First-principles data

shorted MIM capacitor with a wurtzite Al₀.₆₇Sc₀.₃₃N(0001) dielectric and Mo(110) electrodes, 8 cation planes thick, ordered alloy with zigzag chains of the rarer cation, bcc Mo strained to fit the film, single domain, with Ga in place of all the outermost cations at its top interface, polarized toward the top interface
functional: r²SCAN+rVV10
remark: not checked against measurements
polarisation along the film normal at mid-thickness as a proportion of its bulk value: 105 %

a shorted capacitor of polar (Pca21) Hf0.5Zr0.5O2 (111) between Rh(111) electrodes, 6 cation planes thick, ordered alloy, fcc Rh strained to fit the film, abrupt single-domain model, polarization counted from cubic fluorite, with 1/2 O removed and 1/2 F added for each outermost cation at its top interface, polarized away from the top interface
functional: r²SCAN+rVV10
remark: not checked against measurements
polarisation along the film normal at mid-thickness as a proportion of its bulk value: 111 %

a shorted capacitor of wurtzite GaN (0001) between Nb(110) electrodes, 8 cation planes thick, bcc Nb strained to fit the film, single domain
functional: r²SCAN+rVV10
remark: not checked against measurements; an electrode reconstructed; an interface reacted; a band edge is near the Fermi level in r2SCAN+rVV10, so carriers may spill into the film
polarisation along the film normal at mid-thickness as a proportion of its bulk value: 101 %

a shorted capacitor of polar (Pca21) ZrO2 (111) between Ru(0001) electrodes, 6 cation planes thick, hcp Ru strained to fit the film, abrupt single-domain model, polarization counted from cubic fluorite, with 1/2 O added for each outermost cation at its top interface, polarized away from the top interface
functional: r²SCAN+rVV10
remark: not checked against measurements
polarisation along the film normal at mid-thickness as a proportion of its bulk value: 91 %

shorted FeCAP made of (001)-oriented Pca21 ZrO₂ and W(110) electrodes, 8 cation planes thick, bcc W strained to fit the film, abrupt single-domain model, polarization counted from cubic fluorite, with 1/2 H added for each outermost cation at its top interface, polarized toward the top interface
functional: r²SCAN+rVV10
remark: not checked against measurements
polarisation along the film normal at mid-thickness as a proportion of its bulk value: 102 %

a shorted capacitor of polar (Pca21) Hf0.5Zr0.5O2 (111) between Ir(111) electrodes, 6 cation planes thick, ordered alloy, fcc Ir strained to fit the film, abrupt single-domain model, polarization counted from cubic fluorite, with 1/2 O removed and 1/2 N added for each outermost cation at its top interface, polarized toward the top interface
functional: r²SCAN+rVV10
remark: not checked against measurements
polarisation along the film normal at mid-thickness as a proportion of its bulk value: 90 %

wurtzite Ga₀.₆₇Sc₀.₃₃N(0001) film sandwiched between N-terminated VN(111) electrodes under short-circuit conditions, 8 cation layers thick, ordered alloy with minority cations in zigzag chains, rock-salt VN strained to match the film, abrupt interfaces, single domain
functional: r²SCAN+rVV10
remark: not checked against measurements; an electrode reconstructed
polarisation along the film normal at mid-thickness as a proportion of its bulk value: 98 %

wurtzite GaN (0001) film sandwiched between short-circuited RuO₂-terminated SrRuO₃(001) electrodes, d = 8 cation planes, cubic perovskite SrRuO₃ strained onto the film lattice, single-domain state
functional: r²SCAN+rVV10
remark: not checked against measurements; an electrode reconstructed; an interface reacted
polarisation along the film normal at mid-thickness as a proportion of its bulk value: 97 %

shorted FeCAP made of (001)-oriented Pca21 ZrO₂ and Mo(110) electrodes, 8 cation planes thick, bcc Mo strained to fit the film, abrupt single-domain model, polarization counted from cubic fluorite, with 1/2 F added for each outermost cation at its top interface, polarized away from the top interface
functional: r²SCAN+rVV10
remark: not checked against measurements
polarisation along the film normal at mid-thickness as a proportion of its bulk value: 97 %

shorted FeCAP made of (111)-oriented Pca21 Hf₀.₅Zr₀.₅O₂ and Ru(0001) electrodes, 6 cation planes thick, ordered alloy, hcp Ru strained to fit the film, single domain, polarization counted from cubic fluorite, with Ga in place of all the outermost cations and 1/2 O removed for each outermost cation at its top interface, polarized away from the top interface
functional: r²SCAN+rVV10
remark: not checked against measurements
polarisation along the film normal at mid-thickness as a proportion of its bulk value: 91 %

shorted FeCAP made of (001)-oriented Pca21 Hf₀.₅Zr₀.₅O₂ and W(110) electrodes, film of 8 cation layers, cation-ordered alloy, lattice-matched bcc W, sharp interfaces and one domain, cubic fluorite as the P = 0 reference, first metal plane of the top electrode made of Ta, P up, toward the top interface
functional: r²SCAN+rVV10
remark: not checked against measurements
polarisation along the film normal at mid-thickness as a proportion of its bulk value: 98 %

slab of Pca2_1 Hf₀.₅Zr₀.₅O₂(111) in contact on both sides with the (111) surface of short-circuited platinum electrodes, 6 cation planes thick, ordered alloy, fcc Pt strained to fit the film, abrupt single-domain model, polarization counted from cubic fluorite, with La in place of all the outermost cations and 1/2 O removed for each outermost cation at its top interface, polarized away from the top interface
functional: r²SCAN+rVV10
remark: not checked against measurements
polarisation along the film normal at mid-thickness as a proportion of its bulk value: 68 %

a shorted capacitor of polar (Pca21) Hf0.5Zr0.5O2 (001) on Ti-ended TiN(111) and under Au(111), 8 cation planes thick, ordered alloy, rock-salt TiN and fcc Au strained to fit the film, abrupt single-domain model, polarization counted from cubic fluorite, polarized away from the top interface
functional: r²SCAN+rVV10
remark: not checked against measurements; the film became distorted at an interface
polarisation along the film normal at mid-thickness as a proportion of its bulk value: 64 %